CoZnSn (space group Pnma) by r2SCAN meta-GGA -> Co 3d orbital occupancy per atom 8.1, EF-referenced center of mass of the occupied Co 3d partial DOS -1.66 eV, Zn 3d orbital occupancy per atom 10, EF-referenced center of mass of the occupied Zn 3d partial DOS -7.47 eV, Sn 5s orbital occupancy per atom 1.6, EF-referenced center of mass of the occupied Sn 5s partial DOS -7.89 eV
triclinic C11H12ClNO4 (space group P-1) by r2SCAN+rVV10 -> average QTAIM atomic volume of C 9.1 Å³, average QTAIM atomic volume of H 4.4 Å³, average QTAIM atomic volume of O 17.1 Å³, average QTAIM atomic volume of N 12.4 Å³, average QTAIM atomic volume of Cl 33.7 Å³
Sc2Pt2In3Ga (space group Cm) by r2SCAN meta-GGA -> average QTAIM atomic volume of Sc 12.4 Å³, average QTAIM atomic volume of Pt 26.0 Å³, average QTAIM atomic volume of In 21.5 Å³, average QTAIM atomic volume of Ga 16.1 Å³
rhombohedral Ca2CdUS6 (space group R3) by r2SCAN+rVV10 -> theoretical Eg^dir (with SOC) 1.13 eV
rhombohedral DyH2Br (space group R-3m) by HSE06 hybrid DFT (remark: 4f levels left out) -> theoretical band gap Eg 2.4 eV
orthorhombic TaNb2B4 (space group Immm) by r2SCAN meta-GGA -> free-carrier plasma frequency 5.78 eV, RMS Fermi velocity 7.07 ×10⁵ m/s, ρλ 10.9 ×10⁻¹⁶ Ω m², plasma frequency along the direction where it is lowest 5.38 eV, Drude plasma energy (maximum over directions) 6.34 eV, ρ × λ (best axis) 9.05 ×10⁻¹⁶ Ω m²
rhombohedral TlBiTeSe (space group R3m) by r2SCAN+SOC -> r2SCAN gap with SOC 0.14 eV
rhombohedral LaCo2Zn (space group R3m) by r2SCAN meta-GGA -> ρλ product along the least favorable axis 27.2 ×10⁻¹⁶ Ω m², spin polarization of the current 55 %
rhombohedral BaPtAg2In4 (space group R-3m) by r2SCAN meta-GGA -> DOS at EF 0.38 per eV per atom
rhombohedral Ba7Pd(BO3)6 (space group R-3) by r2SCAN meta-GGA -> Vzz(B) 2.55 ×10²¹ V/m², ηQ(B) 0.36, B quadrupolar coupling magnitude 2.50 MHz, position of the highest-frequency peak in the boron NQR spectrum 1.28 MHz
trigonal ScInTeO6 (space group P312) by r2SCAN meta-GGA -> electron effective mass in the ab plane 0.45 m_0, electron effective mass me* along the c direction 0.46 m_0
tetragonal HfTa2Ru3 (space group P4/mmm) by r2SCAN meta-GGA -> average QTAIM atomic volume of Hf 12.7 Å³, average QTAIM atomic volume of Ta 13.6 Å³, average QTAIM atomic volume of Ru 18.9 Å³
Ba2AgPtO6 (space group I4/m) by r2SCAN meta-GGA -> theoretical band gap Eg 0.0 eV
triclinic C9H14Br2O2 (space group P-1) by r2SCAN+rVV10 -> 24 component of the elastic stiffness tensor in Voigt notation 1.3 GPa, 25 component of the elastic stiffness tensor in Voigt notation -0.3 GPa, 26 component of the elastic stiffness tensor in Voigt notation -0.1 GPa, 34 component of the elastic stiffness tensor in Voigt notation -0.6 GPa, 35 component of the elastic stiffness tensor in Voigt notation 2.0 GPa, 36 component of the elastic stiffness tensor in Voigt notation 0.5 GPa
K2Ba2US6 (space group C2/m) by r2SCAN+rVV10 -> first-neighbor distance r(U–S) 2.55 Å, first-neighbor distance r(Ba–S) 3.09 Å, first-neighbor distance r(K–S) 3.16 Å
tetragonal Tl2HgCl2F2 (space group I4/mmm) by r2SCAN meta-GGA -> r2SCAN band gap before spin-orbit correction 2.28 eV